Calculated properties

Within DFT-r2SCAN, a neutral Co vacancy in InCoTiS3 [P21/m] (36-atom cell, from the pure elements) is found to have a defect formation enthalpy ΔH_f of 0.43 eV.
Within OFR2, M-GdNbO4 is found to have a maximum atom-resolved spin moment of 6.648 μB.
Within CAM-B3LYP, rock-salt SnTe is found to have a computed maximum gap around the Fermi energy of 2.523 eV and a computed electronic gap between occupied and empty levels of 2.523 eV. Measurements on SnTe (Fm-3m) find a band gap of 0.3 eV (NaCl type).
HgZn3Te4 [Cm] was studied in Stillinger-Weber (force field), where its Hill-averaged shear modulus G_H equals 19.05 GPa, its Young's modulus (Voigt–Reuss–Hill average) equals 50.83 GPa, its Poisson's ratio from the Hill-averaged bulk and shear moduli equals 0.334, its v_L (polycrystal) equals 3.466 km/s, its aggregate shear-wave velocity V_S equals 1.731 km/s and its Debye temperature from elastic constants equals 186.9 K.
Within PET-OMat-S (machine-learned potential), Mn7AsP3 [P-6m2] is found to have an elastic stiffness c44 of 85.22 GPa, a Γ-point frequency of the computational cell's topmost phonon branch of 442.5 cm⁻¹, a mixing enthalpy with respect to P-6m2 Mn7P4 and P-6m2 Mn7As4 of 48.31 meV atom⁻¹, a Poisson's ratio from the Hill-averaged bulk and shear moduli of 0.277, a v_L (polycrystal) of 5.972 km/s and an aggregate shear-wave velocity V_S of 3.319 km/s.
Within DFT-r2SCAN, the (0001) surface of Co2AlGe2 [P-3m1] (film 9.4 angstroms in thickness) is found to have a surface energy σ of 1.08 J m-2.
Ta5Al3 [Fmmm] was studied in DFT-PBEsol, where its density of states within about 0.4 eV of the Fermi energy equals 0.517 states/eV per atom.
A Mo atom occupying a Ge lattice site in half-Heusler TiPtGe (1 in every 8 substituted) was studied in DFT-PBEsol, where its ΔE_sub equals 4.51 eV.